Simulation summary

Within r2SCAN+rVV10, Hg<sub>2</sub>MnTe<sub>3</sub> (P3m1) is found to have a highest magnetic moment on any atom of 4.36 μ_B, a μ_0M_s of 0.00 T and an energy of the lowest non-ferromagnetic order relative to the ferromagnetic state of -41 meV per magnetic atom.

TaVMn (Amm2) was studied in r²SCAN, where its net magnetization equals 0.0 μB per atom.

Rb<sub>2</sub>LiCuCl<sub>6</sub> (Pnnm) was studied in r2SCAN+rVV10, where its highest magnetic moment on any atom equals 0.81 μ_B, its μ_0M_s equals 0.00 T and its energy of the lowest non-ferromagnetic order relative to the ferromagnetic state equals -16 meV per magnetic atom.

LiCuVF<sub>7</sub> (C2) was studied in r2SCAN+U, where its density ρ equals 3.76 g/cc and its decomposition energy (negative if stable) equals 36 meV atom⁻¹.

FeSiO<sub>3</sub>(OH) (Pm) was studied in r²SCAN, where its net magnetization equals 0.0 μB per atom.

LiMgNi2H6 (Fm-3m) was studied in r²SCAN, where its volume equals 7 Å^3/atom.

CsTlF<sub>2</sub> (C2/c) was studied in r2SCAN+rVV10, where its net magnetization equals 0.0 μB per atom.

CsScI3 (P63/mmc) was studied in HSE06, where its volume equals 42 Å^3/atom.

Within r2SCAN+rVV10, Lu<sub>3</sub>H<sub>2</sub>O<sub>3</sub>F (Imm2) is found to have a volume of 12 Å^3/atom.

Within r²SCAN, Ti4Re3Cu (P4/mmm) is found to have a G-modulus of 66 GPa and a Young's modulus of elasticity of 179 GPa.

Within HSE06, Rb<sub>2</sub>NaIrBr<sub>6</sub> (P-3m1) is found to have a theoretical E<sub>gap</sub> of 3.1 eV.

Tl<sub>2</sub>U<sub>2</sub>O<sub>7</sub> (C2/m) was studied in r²SCAN, where its theoretical minimum direct energy gap equals 1.73 eV.